First-principles data

Q: What does r²SCAN+SOC give for a Sn_Ge center in beta-Ge2Mo (1 in 18) (remark: doubtful: it includes the strain energy of another functional's geometry)?
A: The substitution energy is 0.80 eV.

Task: estimate the PET-MAD-S 1.6 (machine-learned potential) result for a neutral V_Ti center in hexagonal Hf3Pt3Ti2 (space group P63/mcm, No. 193) (32-atom cell, from the pure elements).
Answer: defect formation energy 2.02 eV

Task: estimate the HSE06 hybrid DFT result for the (100) surface of InSn3 (space group I4/mmm) (9.3 Å film) (remark: doubtful: it includes the strain energy of another functional's geometry).
Answer: surface energy σ 0.34 J/m2

Task: estimate the MS1 result for the (110) surface of MoCu (space group P4/mmm) (5.4 Å film).
Answer: surface energy σ 2.75 J/m2